Computed values

## Mg4GeSiO8 in P3m1, -0.8% uniaxial strain along [0001]
r2SCAN results
average transverse strain: 0.203 %

## FeNbO6Pb2 in P4/mmm, tetragonal, [001] axis strained uniaxially by -0.8%
PBEsol results
average transverse strain: 0.199 %

## Ni2Cu3 in I4/mmm, +3% uniaxial strain along [110]
PBEsol results
average transverse strain: -1.124 %

## LiInO2 in I41/amd, -1% uniaxial strain along [001]
PBEsol results
average transverse strain: 0.216 %

## tetragonal hafnium oxide, [001] axis strained uniaxially by -1.2%
PBEsol results
average transverse strain: 0.138 %

## ordered Cd0.5Hg0.25Zn0.25S in P3m1, trigonal, [11-20] axis strained uniaxially by -1%
PBEsol results
average transverse strain: 0.343 %

## CaCo2Mg9 in P6/mmm, hexagonal, [1-100] axis strained uniaxially by +1.6%
PBEsol results
average transverse strain: -0.613 %

## SSeW in P-3m1, trigonal, [1-100] axis strained uniaxially by -2.4%
PBE+D3(BJ) results
average transverse strain: 0.408 %

## 1T-hafnium disulfide in P-3m1, trigonal, [1-100] axis strained uniaxially by +1%
PBE+D3(BJ) results
average transverse strain: -0.170 %

## TaCo6Ge6 in P6/mmm, -2% uniaxial strain along [1-100]
PBE results
average transverse strain: 0.476 %

## HfTiSSe3 in P3m1, +0.75% uniaxial strain along [11-20]
PBE+D3(BJ) results
average transverse strain: -0.137 %

## wurtzite ZnS in P63mc, +0.5% uniaxial strain along [0001]
PBE results
average transverse strain: -0.116 %

## CaS8Ti4 in R-3m, rhombohedral, [11-20] axis strained uniaxially by -1%
PBE results
average transverse strain: 0.242 %

## Co3Ge2Se2 in R-3m, -2.4% uniaxial strain along [0001]
PBEsol results
average transverse strain: 0.704 %

## Al2N7Sc5 in R-3m, rhombohedral, [0001] axis strained uniaxially by +2%
PBE results
average transverse strain: -0.298 %

## NaMnSb in P4/nmm, -1% uniaxial strain along [110]
PBEsol results
average transverse strain: 0.262 %

## AsGaIn2Sb2 in P3m1, trigonal, [1-100] axis strained uniaxially by +1%
PBE results
average transverse strain: -0.285 %

## Hf4N7Zr3 in R-3m, rhombohedral, [0001] axis strained uniaxially by -1%
PBEsol results
average transverse strain: 0.299 %

## Bi2SbTe3 in P3m1, trigonal, [1-100] axis strained uniaxially by +1.2%
PBE+D3(BJ) results
average transverse strain: -0.405 %

## Fe3Mn3Ni4 in P4/mmm, tetragonal, [110] axis strained uniaxially by +3.6%
PBEsol results
remark: doubtful
average transverse strain: -1.188 %

## Cr4MnFeB4 in P4/m, +1.5% uniaxial strain along [001]
PBEsol results
average transverse strain: -0.426 %

## ordered Mg0.2Cd0.8Se0.4Te0.6 in I-4m2, tetragonal, [110] axis strained uniaxially by +0.75%
PBEsol results
average transverse strain: -0.315 %

## Hf2LaNaO6 in I-42m, tetragonal, [001] axis strained uniaxially by -1%
PBEsol results
average transverse strain: 0.269 %

## YLuO3 in P3m1, +0.8% uniaxial strain along [0001]
PBEsol results
average transverse strain: -0.193 %